InHfS2 (space group R-3m, no. 166); r2SCAN; avg. Bader vol. (In) 33.1 Å3; avg. Bader vol. (Hf) 12.2 Å3; avg. Bader vol. (S) 26.5 Å3
Ge2S5 (space group P-1); r2SCAN+rVV10; avg. Bader vol. (Ge) 13.0 Å3; avg. Bader vol. (S) 29.2 Å3
ScAg3In (space group Cmcm, no. 63); r2SCAN; avg. Bader vol. (Sc) 11.7 Å3; avg. Bader vol. (Ag) 20.6 Å3; avg. Bader vol. (In) 20.1 Å3
Sb3SeI7 (space group P3m1); r2SCAN+rVV10; avg. Bader vol. (Sb) 23.2 Å3; avg. Bader vol. (Se) 35.4 Å3; avg. Bader vol. (I) 45.6 Å3
MgCuAs (space group P63mc); r2SCAN; avg. Bader vol. (Mg) 6.0 Å3; avg. Bader vol. (Cu) 15.9 Å3; avg. Bader vol. (As) 27.1 Å3
CsBiCuTe3 (space group P21/m, no. 11); r2SCAN+rVV10; avg. Bader vol. (Cs) 39.6 Å3; avg. Bader vol. (Bi) 25.7 Å3; avg. Bader vol. (Cu) 15.3 Å3; avg. Bader vol. (Te) 43.9 Å3
magnesium tetraboride (MgB4) (space group Pnma, no. 62); r2SCAN; avg. Bader vol. (Mg) 5.5 Å3; avg. Bader vol. (B) 9.7 Å3
Ca3Cu6Sn5 (space group Immm); r2SCAN; avg. Bader vol. (Ca) 14.1 Å3; avg. Bader vol. (Cu) 16.4 Å3; avg. Bader vol. (Sn) 27.5 Å3